{"formula": "low-density amorphous InGaZnO4 (5.24 g/cm³)", "case": "O atom (bonded to 3 Ga; to 2 Ga and 1 Zn without the defect; 1.89 Å from the defect) at an O vacancy (charge +2; the missing O was bonded to 1 In and 2 Ga; nearest metals Ga at 1.9 Å, Ga at 2.0 Å, In at 2.6 Å, In at 3.0 Å and Zn at 3.5 Å)", "xc": "r2SCAN", "remark": "not checked against measurements; a learned potential made the glass; without the cell's charged background, about 0.2 eV higher per unit of positive charge; with the core hole its sign may differ", "initial-state chemical shift of the O 1s binding energy from its mean in the defect-free film [eV]": 0.88, "defect-induced initial-state shift in the O 1s binding energy of the same atom [eV]": 1.22}